Calculated properties

## SiO₂/Si(001) (model 3), Si atom (bonded to 4 O at 1.61 to 1.62 Å; 5.8 Å into the amorphous SiO2 from the interface) in a stack
PBEsol ΔSCF on HSE06 geometries results
remark: atoms' shifts narrowly missed their lab check; one small model of the interface; the frozen core made Si's shifts 12% too large in test molecules; includes this model's interface dipole
Si 2p BE shift (reference: mean Si⁰ peak position inside the Si layer): 3.87 eV
initial-state Si 2p CLS (vs. Si interior average): 1.51 eV
core-hole screening contribution to the Si 2p shift with respect to the average line inside the elemental silicon: 2.36 eV